* hydroxylated (-111) surface of monoclinic ZrO2 with 4.5 bridging OH groups per nm², N atom (bonded to 2 C and Ta; one of 5 alike) of intact adsorbed Ta(NMe2)5, coverage 0.75 × 10¹⁴ cm⁻²: HSE06 ΔSCF on r²SCAN+rVV10 geometries (remark: not checked against measurements; at best metastable, as a reacted form is lower; a bond of the surface opens) core-level N 1s binding-energy shift (relative to N bonded to 2 C and Ta in gaseous Ta(NMe2)5, a mean over 5 such atoms) -1.27 eV
* monoclinic HfO2(-111) fluorinated to 18.3 F atoms/nm², N atom (bonded to H and 2 C, and to Hf of the surface) of intact adsorbed HNMe2, coverage 0.76 × 10¹⁴ cm⁻²: PBEsol ΔSCF on r²SCAN+rVV10 geometries (remark: not checked against measurements; the surface is metastable, as it has a lower form; a bond of the surface opens) core-level N 1s binding-energy shift (relative to N bonded to H and 2 C in gaseous HNMe2) 1.22 eV
* GaN capped with Si3N4 on its polar surfaces, N atom (bonded to 4 Ga at 1.88 to 2.03 Å; 2.9 Å from the defect's centre; 3.2 Å into the GaN from the interface at the N face (000-1) of GaN) at interstitial H (charge +1; 5.2 Å into the GaN from the interface at the N face (000-1) of GaN) in a stack: PBEsol ΔSCF on HSE06 geometries (remark: atoms' shifts narrowly missed their lab check; one small model of the interface) core-level N 1s binding-energy shift (relative to the mean line inside the GaN without the defect) 0.78 eV, initial-state part of the N 1s shift (relative to the mean line inside the GaN without the defect) 0.79 eV, final-state (screening) part of the N 1s shift (relative to the mean line inside the GaN without the defect) -0.01 eV
* SiO2 over Si3N4, N atom (bonded to 3 Si at 1.66 to 1.84 Å; 2.8 Å from the defect's centre; 0.9 Å into the amorphous Si3N4 from the interface) at an O vacancy (charge -2; 0.4 Å into the amorphous SiO2 from the interface) in a stack: r²SCAN ΔSCF on HSE06 geometries (remark: atoms' shifts narrowly missed their lab check; one small model of the interface; the carrier is trapped on other atoms nearby) core-level N 1s binding-energy shift (relative to the same atom without the defect) -2.68 eV
* α-cristobalite SiO2(101) with 4.9 single silanols per nm², N atom (in C4H13MoN2O; bonded to 2 C and Mo; one of 2 alike) of the adsorbed product of the step O-Mo(NMe2)3* + H2O → O-Mo(NMe2)2(OH)* + HNMe2 (earlier: Mo(NMe2)4 binds at O-H and loses NMe2 as HNMe2), coverage 0.61 per nm²: r²SCAN ΔSCF on r²SCAN+rVV10 geometries (remark: not checked against measurements; not fully relaxed in its magnetic state; the product may have lower forms) core-level N 1s binding-energy shift (relative to N bonded to 2 C and Mo in gaseous Mo(NMe2)4) 0.76 eV, initial-state part of the N 1s shift (relative to N bonded to 2 C and Mo in gaseous Mo(NMe2)4) 1.31 eV, final-state (screening) part of the N 1s shift (relative to N bonded to 2 C and Mo in gaseous Mo(NMe2)4) -0.55 eV
* pseudomorphic Al0.25Ga0.75N layer on a GaN(0001) substrate, N atom (bonded to 4 Ga at 1.92 to 1.97 Å; 3.2 Å from the defect's centre; 6.1 Å into the GaN from the interface at the N face (000-1) of GaN) at an N vacancy (charge -1; 6.2 Å into the GaN from the interface at the N face (000-1) of GaN) in a stack: PBEsol ΔSCF on HSE06 geometries (remark: atoms' shifts narrowly missed their lab check; one small model of the interface; the alloy is an ordered stand-in) core-level N 1s binding-energy shift (relative to the mean line inside the GaN without the defect) -0.56 eV, initial-state part of the N 1s shift (relative to the mean line inside the GaN without the defect) -0.43 eV, final-state (screening) part of the N 1s shift (relative to the mean line inside the GaN without the defect) -0.13 eV
* H_fcc/Ru(0001) at θ_H = 1, N atom (in C10H31N5Ta, which has no bond to the surface; bonded to 2 C and Ta; N-C 1.44 to 1.45 Å, N-Ta 2.02 Å) of reacted Ta(NMe2)5 (turned into C10H31N5Ta (with H from the slab, with no bond to the surface)), coverage 0.99 × 10¹⁴ cm⁻²: PBEsol ΔSCF on r²SCAN+rVV10 geometries (remark: not checked against measurements; other products may be lower; the hole is probably overscreened in this small cell; a charge-transfer final state, so the main line may lie higher) core-level N 1s binding-energy shift (relative to N bonded to 2 C and Ta in gaseous Ta(NMe2)5, a mean over 5 such atoms, after adding the adsorbate-free surface's work function) 1.50 eV
* adsorbate-free Cu(111), N atom (in a molecule with no bond to the surface; bonded to 3 C) of intact adsorbed NEt3, coverage 1.14 × 10¹⁴ cm⁻²: r²SCAN ΔSCF on r²SCAN+rVV10 geometries (remark: not checked against measurements; a charge-transfer final state, so the main line may lie higher) core-level N 1s binding-energy shift (relative to N bonded to 3 C in gaseous NEt3, after adding the adsorbate-free surface's work function) -0.41 eV, final-state (screening) part of the N 1s shift (relative to N bonded to 3 C in gaseous NEt3, after adding the adsorbate-free surface's work function) -2.39 eV
* wurtzite GaN (space group P63mc), Hg on Ga's site, charge -1, atom: N with 3 Ga at 1.89 to 1.90 Å and 1 Hg at 2.23 Å, 2.2 Å from the defect: PBEsol ΔSCF on r²SCAN geometries (remark: such values missed their lab check) core-level N 1s binding-energy shift (relative to the perfect crystal) -0.96 eV
* adsorbate-free Mo(110), N atom (in C2H6N; bonded to 2 C, and to 2 Mo of the surface) of reacted W(NtBu)2(NMe2)2 (split into C10H24N3W (on Mo) and C2H6N (on Mo)), coverage 0.65 × 10¹⁴ cm⁻²: PBEsol ΔSCF on r²SCAN+rVV10 geometries (remark: not checked against measurements; other products may be lower) core-level N 1s binding-energy shift (relative to N bonded to 2 C and W in gaseous W(NtBu)2(NMe2)2, after adding the adsorbate-free surface's work function) -0.07 eV
* bare cubic TaN(100), distorted, N atom (bonded to 2 C and Hf, and to Ta of the surface; N-C 1.47 Å, N-Hf 2.12 Å, N-surface Ta 2.35 Å) of intact adsorbed Hf(NMe2)4, coverage 0.65 per nm²: r²SCAN ΔSCF on r²SCAN+rVV10 geometries (remark: not checked against measurements; the thin slab distorts; the surface is metastable, as it has a lower form; the slab is probably too thin, so it may be 0.4 eV off; the hole is probably overscreened in this small cell) core-level N 1s binding-energy shift (relative to N bonded to 2 C and Hf in gaseous Hf(NMe2)4, after adding the adsorbate-free surface's work function) 0.26 eV, final-state (screening) part of the N 1s shift (relative to N bonded to 2 C and Hf in gaseous Hf(NMe2)4, after adding the adsorbate-free surface's work function) -1.96 eV
* clean wurtzite ZnO(10-10), N atom (in C6H18N3Sn; bonded to 2 C and Sn) of the adsorbed product of the step Sn(NMe2)4 → Sn(NMe2)3* + NMe2*, coverage 0.75 × 10¹⁴ cm⁻²: PBEsol ΔSCF on r²SCAN+rVV10 geometries (remark: not checked against measurements; the product may have lower forms) core-level N 1s binding-energy shift (relative to N bonded to 2 C and Sn in gaseous Sn(NMe2)4) -0.04 eV